Calculated properties

With DFT (r2SCAN), we obtain for La2SiO4Se [#57] an energy of the self-trapped hole level above the valence band maximum of 1.40 eV and a self-trapped hole (STH) binding energy of 0.402 eV.
With DFT (r2SCAN), we obtain for KBiClF3 [#61] an energy of the self-trapped hole level above the valence band maximum of 3.31 eV, a self-trapped hole (STH) binding energy of 1.28 eV and a hole polaron hopping barrier of 0.634 eV.
With r²SCAN+rVV10, we obtain for Cs3ZnBr5 [I4/mcm] an energy of the self-trapped hole level above the valence band maximum of 1.94 eV and a self-trapped hole (STH) binding energy of 0.61 eV.
Calculations on δ-LiAlO2 with DFT (r2SCAN) yield an energy of the self-trapped hole level above the valence band maximum of 1.91 eV and a self-trapped hole (STH) binding energy of 0.609 eV.